First-principles data

r2SCAN with hybrid band edges gives GaN covered by Tb2O3 (remark: a learned potential made the glass; this method failed a lab check: barrier for electrons; 4f levels left out) an electron barrier height of 0.916 eV. r2SCAN+rVV10 with HSE06 band edges predicts that TmAu(100) on a NiCl2(0001) substrate (remark: this method failed a lab check: a barrier's change between two metals on one substrate; 4f levels left out) has an n-SBH of 1.16 eV and a p-SBH of 3.07 eV. r2SCAN predicts that an Ir2Si/Si(100) stack, with Al segregated at the interface has an interface energy E_int of -0.21 J/m^2. r2SCAN+rVV10 gives CuZn(110)/NiGe(011) a work of interfacial separation per unit area of 2.37 J/m^2, an interfacial work of adhesion (bounded above by 2γ of the metal) of 2.37 J/m^2, a contact angle θ of 62 degrees and an interface spacing of 1.78 Å. r2SCAN predicts that a PdSi/AlGaSb2(110) stack has an interface energy E_int of 0.41 J/m^2. HSE06 + spin-orbit coupling gives In0.5625Al0.1875Ga0.25P/Al0.75Ga0.25As0.875P0.125 on GaAs(001) a CBO (Al0.75Ga0.25As0.875P0.125 relative to In0.5625Al0.1875Ga0.25P) of -0.027 eV, a VBO (In0.5625Al0.1875Ga0.25P relative to Al0.75Ga0.25As0.875P0.125) of -0.104 eV, a theoretical energy gap of In0.5625Al0.1875Ga0.25P of 2.085 eV and a theoretical energy gap of Al0.75Ga0.25As0.875P0.125 of 1.954 eV. r2SCAN+rVV10 gives Sb(0001)/InTaO4(010) (remark: this method failed a lab check: a work of adhesion's change between two substrates) a work of interfacial separation per unit area of 0.49 J/m^2, an interfacial work of adhesion (bounded above by 2γ of the metal) of 0.49 J/m^2 and a contact angle θ of 51 degrees. r2SCAN+rVV10 with HSE06 band edges gives Mo(100) on a Mg2SiO4(010) substrate (remark: this method failed a lab check: a barrier's change between two metals on one substrate) an n-SBH of 2.04 eV and a p-SBH of 4.74 eV. r2SCAN with HSE06 band edges gives Sb on Si(001) an n-SBH of 0.23 eV and a p-SBH of 0.89 eV. As measured, Sb on Si has a Schottky barrier for electrons of 0.3 eV (100 to 200 K, n-type, polycrystalline contact, (111) and (100) faces, C-V) and a Schottky barrier for holes of 0.19 eV (single crystal, (100) face, p-type Si, Sb thickness in monolayer regime, synchrotron core-level spectroscopy). r2SCAN predicts that the interface between crystalline MoAlN2 and Al2O3, with 2 O/nm² at the interface (remark: a learned potential made the glass; this method failed its lab check) has an effective work function (EWF) of 4.224 eV. r2SCAN+rVV10 predicts that a FePt(001)/Ga2AsP(001) [zincblende (100)] junction (remark: this method failed a lab check: work of separation) has an interface separation energy of 2.48 J/m^2. r2SCAN+rVV10 predicts that Ni(001) on Pt-ended PtCoO2(0001) (delafossite structure) has a work of interfacial separation per unit area of 5.47 J/m^2, an interfacial work of adhesion (bounded above by 2γ of the metal) of 5.47 J/m^2, a contact angle θ of 29 degrees and an interface spacing of 2.02 Å.